Computed values

r²SCAN run on Sr2Au (Pnma) finished: optical absorption per unit volume of a small spherical particle in water between 400 and 700 nm = 53 μm²/μm³, optical absorption per unit volume of a small spherical particle in water between 700 and 1350 nm = 6.8 μm²/μm³
r²SCAN run on RuMgGe4 (I4/mcm, #140) finished: optical absorption per unit volume of a small spherical particle in water between 400 and 700 nm = 9.7 μm²/μm³, optical absorption per unit volume of a small spherical particle in water between 700 and 1350 nm = 2.2 μm²/μm³
r²SCAN run on Os3UB2 (P6/mmm, #191) finished: optical absorption per unit volume of a small spherical particle in water between 400 and 700 nm = 11 μm²/μm³, optical absorption per unit volume of a small spherical particle in water between 700 and 1350 nm = 3.5 μm²/μm³
r²SCAN run on Y3Zn9Sn2 (Immm) finished: optical absorption per unit volume of a small spherical particle in water between 400 and 700 nm = 14 μm²/μm³, optical absorption per unit volume of a small spherical particle in water between 700 and 1350 nm = 4.4 μm²/μm³
r²SCAN run on Ag2CaSi2 (P4/nmm, #129) finished: optical absorption per unit volume of a small spherical particle in water between 400 and 700 nm = 26 μm²/μm³, optical absorption per unit volume of a small spherical particle in water between 700 and 1350 nm = 5.1 μm²/μm³
r²SCAN run on A15 IrMo3 finished: optical absorption per unit volume of a small spherical particle in water between 400 and 700 nm = 8.5 μm²/μm³, optical absorption per unit volume of a small spherical particle in water between 700 and 1350 nm = 2.5 μm²/μm³
r²SCAN run on Mo6TaTi (P4/mmm, #123) finished: optical absorption per unit volume of a small spherical particle in water between 400 and 700 nm = 10 μm²/μm³, optical absorption per unit volume of a small spherical particle in water between 700 and 1350 nm = 3.7 μm²/μm³
r²SCAN+rVV10 run on PtBaSb2 (Cmcm, #63) finished: optical absorption per unit volume of a small spherical particle in water between 400 and 700 nm = 19 μm²/μm³, optical absorption per unit volume of a small spherical particle in water between 700 and 1350 nm = 7.5 μm²/μm³
r²SCAN run on Zr2CAs (P63/mmc, #194) finished: optical absorption per unit volume of a small spherical particle in water between 400 and 700 nm = 12 μm²/μm³, optical absorption per unit volume of a small spherical particle in water between 700 and 1350 nm = 7.8 μm²/μm³
r²SCAN run on InAuHo (P-62m, #189) finished: optical absorption per unit volume of a small spherical particle in water between 400 and 700 nm = 15 μm²/μm³, optical absorption per unit volume of a small spherical particle in water between 700 and 1350 nm = 3.5 μm²/μm³
r²SCAN run on In6Ca5 (Immm, #71) finished: optical absorption per unit volume of a small spherical particle in water between 400 and 700 nm = 26 μm²/μm³, optical absorption per unit volume of a small spherical particle in water between 700 and 1350 nm = 4.9 μm²/μm³
r²SCAN run on ThCuSi (P-6m2) finished: optical absorption per unit volume of a small spherical particle in water between 400 and 700 nm = 14 μm²/μm³, optical absorption per unit volume of a small spherical particle in water between 700 and 1350 nm = 4.3 μm²/μm³